Computed values

With DFT-PBEsol, we obtain for AlAs (space group Pa-3) a calculated bandgap of 0.34 eV. Experimentally, AlAs (F-43m) has a band gap of 2.17 eV (298 K).
With DFT-PBEsol, we obtain for HfTiNbVN4 (space group P2/m) (keeping the HfTiTaNbN4 lattice) a DOS near EF (about ±0.2 eV) of 0.479 states/eV per atom, a spin polarization near the Fermi level of 3.29 % and a maximum spin magnetic moment on a single atom of 0.871 Bohr magnetons.
Calculations on Ca2PbSnF8 (space group P4mm) with SevenNet-l3i5+D3(BJ) (machine-learned potential) yield a cell volume per atom of 15.5 Å3/atom.
With DFT-PBEsol, we obtain for TiTaO4 (space group Cmmm) a net magnetization of 0.12 μB/atom.
Calculations on KLaTi2O6 (space group I-42m) with vdW-DF-cx yield a calculated bandgap of 1.92 eV.
With SevenNet-0 (machine-learned potential), we obtain for Al2B3N3P2 (space group Cm) (P = 5 GPa) a cell volume per atom of 9.5 Å3/atom.
Calculations on ZnSiO3 (space group Pnma) with DFT-PBE yield a shear sound speed (polycrystalline) of 5.013 km/s and a θD from the mean sound velocity of 809.4 K.
With GFN1-xTB (tight binding), we obtain for Ge2C3 (space group R3m) (at 2 GPa) a DOS near EF (about ±0.2 eV) of 0.179 states/eV per atom.
Calculations on Ga2Al4N3Sb3 (space group P3m1) (P = 2 GPa) with r²SCAN+rVV10 yield a lattice parameter a of 3.103 Å, a c-axis lattice parameter of 24.52 Å, a ρ of 5.316 g/cm^3, an avg. NN distance rNN of 2.193 Å, a minimum first-shell coordination distance d_min of N of 1.861 Å and a longest N–X distance (X = first-shell neighbor) of 2.073 Å.
Calculations on Cd3F2Br2Cl2 (space group Fmmm) with revPBE+D3 yield a calculated smallest direct gap of 2.221 eV.
Calculations on a sheet of MoTe2 (+1% biaxial strain in its plane) with rev-vdW-DF2 yield a CBM depth below vacuum of 4.09 eV.
With DFT-PBEsol, we obtain for BiSbS3 (space group C2) (+3% (001) biaxial strain, out-of-plane dimension fixed) a calculated smallest direct gap of 1.242 eV.
Calculations on In3Al3P2As4 (space group Cm) (+1.6% (010) biaxial strain, out-of-plane dimension fixed) with DFT-PBEsol yield a calculated smallest direct gap of 0.604 eV.
Calculations on Sc4In3N7 (space group R-3m) with AM05 yield a calculated bandgap of 0.96 eV.
With PBE+U, we obtain for KAg7Mn2O6 (space group C2/m) a maximum spin magnetic moment on a single atom of 3.840 Bohr magnetons.
Calculations on alpha-Ga2O3 (space group R-3c) with PBE0@PBE yield a calculated bandgap of 4.74 eV. In the lab, it shows a band gap of 5.1 eV (α, corundum).